Simulation summary

## CCCCC on Ni/Si-terminated NiSi(111)
rev-vdW-DF2 results
remark: this method missed its lab check; the surface itself rearranges
ΔE_f [CH4(g)/H2(g) reference]: 9.45 eV

## wurtzite AlN in P63mc, hexagonal, cobalt interstitial
DD-RSH-CAM results
remark: a lower state may be missing; this method missed its lab check on levels
E_ZPL (electron capture, initial charge +2): 3.62 eV
structural relaxation energy after a defect of charge +2 captures an electron: 0.81 eV
average vibrational quantum for electron capture by a centre of charge +2: 89 meV
lower bound on the Huang–Rhys factor S for electron capture in charge state +2: 9.1
classical electron capture barrier for charge state +2: 2.44 eV
luminescence band maximum for radiative capture of an electron by the defect with charge +2: 2.81 eV

## amorphous In-Ga-Zn oxide (In:Ga:Zn = 3:1:2), H atom (of a hydroxyl; nearest O at 0.985 and 1.86 Å; its O has Zn at 2.02 Å (which has 4 O), In at 2.24 Å (5 O)) at interstitial H (charge -1; as a hydroxyl; nearest metals Zn at 2.4 Å, Zn at 2.4 Å, Zn at 2.6 Å, In at 2.6 Å and In at 2.7 Å)
HSE06 on r²SCAN geometries results
remark: such values missed their lab check, which had only other elements; a learned potential made the glass; it may ionize in a larger cell; metals trap two of the electrons, and in HSE06 such forms are almost never as stable as charge +1
C_Q(²H): 0.242 MHz
EFG tensor asymmetry: 0.04

## N on O's site in amorphous In-Ga-Zn oxide (In:Ga:Zn = 1:4:1), at an O site originally bonded to Ga at 1.85 Å, Ga at 1.90 Å, Ga at 2.13 Å, Zn at 2.20 Å
HSE06 (relaxed in HSE06) results
remark: a learned potential made the glass; not checked against measurements, and a related check on crystals missed; one site in one model
reaction energy ΔE for V_O (charge 0) + ½N2 → filled site (charge -1) with E_F at the conduction band minimum (negative if favourable): -0.20 eV
reaction energy ΔE for V_O (charge +2) + ½N2 → filled site (charge -1) with E_F at the conduction band minimum (negative if favourable): -0.42 eV

## amorphous InGaZnO4 cooled from the melt at 270 K/ps, O atom (bonded to 1 In, 1 Ga and 1 Zn; 3.03 Å from the defect) at an O vacancy holding one H (charge +1; as H on metal; the missing O was bonded to 2 In and 2 Zn; nearest metals Zn at 1.8 Å, Zn at 1.8 Å, In at 2.6 Å, In at 2.7 Å and Ga at 2.8 Å)
LAK on r²SCAN geometries results
remark: such values missed their lab check; a learned potential made the glass
¹⁷O quadrupolar coupling constant C_Q: 4.90 MHz

## alpha-quartz SiO2 in P3221, Tc on Si's site, charge +2, spin 1/2, about C2 symmetry, nucleus: Si with 4 O at 1.60 to 1.64 Å, 4.39 Å from the atom with the most spin, mean of 2 alike
HSE results
remark: the isotropic part lacks core polarization
²⁹Si principal hyperfine coupling constant (smallest in magnitude): 0.01 MHz
intermediate-magnitude principal value of the ²⁹Si hyperfine tensor: -0.03 MHz
largest-magnitude principal value of the ²⁹Si hyperfine tensor: -0.54 MHz

## Y in place of Hf paired with a vacancy of O at the 180° domain wall on (100) in polar orthorhombic (Pca21) HfO2, with the tetragonal pattern reversed and the polar layers in register, charge +1, defect at (0, 0, 0) and (0.25, -0.25, 0.25) of the non-polar parent's cell, 3-fold O site, one defect per 51 Å² of wall
r²SCAN+rVV10 results
remark: the defect changes its form as the wall passes
distance from Y to its nearest bonded neighbor at the lowest-energy domain-wall site: 2.14 Å
QTAIM (Bader) net charge of Y at its lowest-energy position at the domain wall: 2.23 e
shortest bond distance around Y in the more stable domain: 2.10 Å
Bader partial charge of the yttrium atom in its preferred domain: 2.22 e

## O2* -> 2 O* on Al-terminated Al3Ta(110)
harmonic transition-state theory on RPBE//rev-vdW-DF2 results
remark: it probably has a faster way to split; no saddle, as the path falls straight to the products; a reactant or product has no intact minimum
common logarithm of the rate constant of the back reaction in s⁻¹ per site, at 300 °C and unit coverages: -27.3

## β-Ga2O3 in C2/m, monoclinic, beryllium–chlorine defect pair (Be_Ga–Cl_O), charge 0, at a 4-fold site of Ga and a 3-fold site of O, Cs symmetry
RPBE at r²SCAN's lattice results
average Be–O bond length over 3 bonds to the defect Be: 1.601 Å

## Y-substituted polar orthorhombic Hf0.25Zr0.75O2 with Y on 12.5% of cation sites and 3.12% of the O sites vacant to compensate it, fully relaxed, one Zr21Hf7Y4O62 special quasirandom structure (SQS), single-domain, x_1 along the long axis and x_3 along P, with P referenced to fluorite
HSE results
remark: not checked against measurements; a more distorted form of the stress-free polar phase is lower
elastic stiffness C44: 65 GPa
elastic stiffness C55: 61 GPa
elastic stiffness C66: 97 GPa

## 4H-SiC in P63mc, Er on C's site, 4H polytype, quasi-cubic (k) C site, charge +3, Er relaxed off the site, like an interstitial beside a vacancy
GGA-PBEsol results
remark: from a small supercell, whose images affect the defect strongly; sensitive to a small gap between the defect's levels
Er–Si bond-stretching force constant (closest Si atom among the neighbours of Er and of its original site): 14.6 eV/Å²
Er–Si stretching force constant for the 2nd nearest Si atom among the neighbors of Er and of its initial site: 16.8 eV/Å²
Er–C bond-stretching force constant k (2 closest C among the neighbours of Er and of its original site): 5.4 eV/Å²
Er–Si bond-stretching force constant (3rd to 4th closest Si atoms among the neighbours of Er and of its original site): 5.2 eV/Å²

## an isolated pair of neutral Nb and Sn atoms, lowest electronic state found, relative to the separate atoms
scalar-relativistic LDA results
remark: not checked against measurements
pair potential V(r) at r = 1.4 Å: 44.07 eV
pair potential V(r) at r = 1.5 Å: 28.42 eV
pair potential V(r) at r = 1.6 Å: 17.94 eV
pair potential V(r) at r = 1.8 Å: 6.093 eV
pair potential V(r) at r = 2 Å: 0.316 eV
pair potential V(r) at r = 2.2 Å: -2.063 eV

## AlEt3 adsorbed on bare CoSi2(111), ending in a Si-Co-Si trilayer, intact molecule, surface coverage 0.91 nm^-2
r²SCAN+rVV10 results
remark: at best metastable, as a reacted form is lower in r2SCAN+rVV10
substrate deformation energy E_def,sub: 0.78 eV
ΔE_def of the adsorbate: 2.05 eV
interaction energy of adsorbate and substrate frozen in their adsorbed geometries: -3.84 eV
nonlocal dispersion component of E_ads: -0.65 eV

## clean Mo(110), reaction [C4H9S]* + GaMe3 → Me* + [C4H9S]GaMe2 (GaMe3 = trimethylgallium) at a full inhibitor layer of butanethiol (bound by BuSH → C4H9S* + ½ H2; 5.9 per nm²), 1.54 nm² supercell, gas pressure 10 Pa
transition-state theory on r²SCAN+rVV10 results
remark: not checked against measurements; a higher saddle may lie on the way; from a constrained structure, not a true saddle; with estimated vibrations
log10 of the pre-exponential factor for the reaction from the adsorbed state in s⁻¹ at 250 °C: 10.9
log k (base 10, k in s⁻¹) for the surface reaction from the adsorbed state at 250 °C: -13.2

## gas-phase dissociative electron attachment e⁻ + TaCl(NMe2) → TaCl⁻ + NMe2
ωB97M-V//ωB97X-D3(BJ) results
remark: not checked against measurements; a ground state's spin is unsure; spin-contaminated
thermochemical threshold E_th(0 K): 3.06 eV

## pair of neutral He and Ir atoms in vacuum, ΔE = E_pair − ΣE_atom, lowest electronic state identified
scalar-relativistic LDA results
remark: not checked against measurements; lacks spin-orbit coupling, which matters here
pair potential V(r) at r = 1.2 Å: 4.080 eV
pair potential V(r) at r = 1.3 Å: 1.890 eV
pair potential V(r) at r = 1.4 Å: 0.758 eV
pair potential V(r) at r = 1.5 Å: 0.246 eV
pair potential V(r) at r = 1.6 Å: 0.086 eV
pair potential V(r) at r = 1.8 Å: 0.203 eV